* α-cristobalite SiO2(101) with 2.4 OSiMe3 and 2.4 OH per nm², band of the rock of CH3 bonded to Si (mixed with the motion of the slab's own bonds; the highest in wavenumber of 3 such; 4 modes per cell) at the reacting site before the step O-H* + HfCl4 → O-HfCl3* + HCl, 1.6 nm² cell: r2SCAN+rVV10 (remark: such values missed their lab check in r2SCAN+rVV10; one of several forms of this termination; less sure, as it couples to atoms that were held) intensity-weighted average harmonic wavenumber 817 1/cm, harmonic wavenumber with deuterium substituted for hydrogen 692 1/cm